DFT results

Calculations on randomly distributed Si vacancies in RhSi [Pnma] (24% of Si sites, equivalent to 12.0 per 100 total lattice sites) with GGA-PBEsol (remark: the lattice partly rebuilt itself on relaxing; a cell changed shape, which a film might not allow; not fully relaxed) yield a typical Si–Si nearest-neighbor distance of 2.67 angstrom, a typical separation of Si from its nearest Rh neighbour of 2.34 angstrom and a typical Rh–Rh nearest-neighbor distance of 2.77 angstrom.